DFT (r2SCAN) gives B27 iron monoboride a magnetization M of 0.00 μ_B/atom. Experiment gives it a saturation moment per atom of 0.56 μB (extrapolated to 0 K). r2SCAN+rVV10 gives monoclinic NaAl2Se3I (space group Cm) a magnetization M of 0.00 μ_B/atom. DFT (r2SCAN) predicts that tetragonal Li6TlSi (lithium thallium silicide) (space group P4/mmm) has a magnetization M of 0.00 μ_B/atom. r2SCAN+rVV10 predicts that NiAs-type ScTe (space group P63/mmc) has a magnetization M of 0.00 μ_B/atom. DFT (r2SCAN) predicts that hexagonal rhenium diboride (space group P63/mmc) has a magnetization M of 0.00 μ_B/atom. r2SCAN+rVV10 predicts that monoclinic LuScW2N6 (lutetium scandium tungsten nitride) (space group Cm) has a magnetization M of 0.00 μ_B/atom. DFT (r2SCAN) gives tetragonal Zn2PI (space group I-42d) a magnetization M of 0.00 μ_B/atom. optB86b-vdW gives LuZrO3I (space group C2/m) a magnetization M of 0.00 μ_B/atom. r2SCAN+D4 predicts that monoclinic AsIO2F4 (space group C2) has a magnetization M of 0.00 μ_B/atom. DFT (r2SCAN) gives rhombohedral InNbO3 (indium niobium oxide) (space group R3m) a magnetization M of 0.00 μ_B/atom. r2SCAN+rVV10 gives orthorhombic Li2Ba4Cd3As6 (lithium barium cadmium arsenide) (space group Cmcm) a magnetization M of 0.00 μ_B/atom. DFT (r2SCAN) predicts that tetragonal intermetallic ZrNb6Zn (space group P4mm) has a magnetization M of 0.00 μ_B/atom. DFT (r2SCAN) gives orthorhombic intermetallic YPdGa2 (space group Cmcm) a magnetization M of 0.00 μ_B/atom. r2SCAN+rVV10 gives orthorhombic TlBaI3 (thallium barium iodide) (space group Pnma) a magnetization M of 0.00 μ_B/atom. r2SCAN+rVV10 gives rhombohedral BaBiPo8 (space group R-3m) a magnetization M of 0.00 μ_B/atom. r2SCAN+rVV10 predicts that orthorhombic NaCu2S2 (sodium copper sulfide) (space group Pnnm) has a magnetization M of 0.00 μ_B/atom. DFT (PBEsol) gives cubic rhodium monotelluride (space group Pm-3m) a magnetization M of 0.00 μ_B/atom. DFT (PBEsol) gives Zr3HgN (space group Pm-3m) a magnetization M of 0.00 μ_B/atom. vdW-DF-cx gives rhombohedral Sn4As2Te (space group R-3m) a magnetization M of 0.00 μ_B/atom. DFT (r2SCAN) predicts that Heusler Fe2VGa has a magnetization M of 0.00 μ_B/atom. HSE06+D3 predicts that C3N3Cl3 (space group C2/c) has a magnetization M of 0.00 μ_B/atom. r2SCAN+rVV10 gives zinc chloroborate boracite a magnetization M of 0.00 μ_B/atom. DFT (PBEsol) gives BaNiCuP2 (space group I-4m2) a magnetization M of 0.00 μ_B/atom. r2SCAN+rVV10 predicts that triclinic Hg2SnF6 (mercury tin fluoride) (space group P-1) has a magnetization M of 0.00 μ_B/atom. rev-vdW-DF2 gives Cu2GeTe3 (space group Pm) a magnetization M of 0.00 μ_B/atom. DFT (r2SCAN) predicts that hexagonal boron trichloride (space group P63/m) has a magnetization M of 0.00 μ_B/atom. r2SCAN+rVV10 predicts that orthorhombic intermetallic YAgHg (space group Pmmm) has a magnetization M of 0.00 μ_B/atom. DFT (r2SCAN) predicts that orthorhombic KNd2CuS4 (potassium neodymium copper sulfide) (space group Cmcm) (remark: 4f moments left out) has a magnetization M of 0.00 μ_B/atom. r2SCAN+U gives Li2CoO3 (space group Cmc21) a magnetization M of 0.00 μ_B/atom. DFT (PBE) gives tetragonal V2Si (vanadium silicide) (space group I4/mmm) a magnetization M of 0.00 μ_B/atom. DFT (r2SCAN) predicts that hexagonal intermetallic MgCuAl (space group P-62m) has a magnetization M of 0.00 μ_B/atom. r2SCAN+rVV10 predicts that trigonal Pt2InSe3 (platinum indium selenide) (space group P-3m1) has a magnetization M of 0.00 μ_B/atom.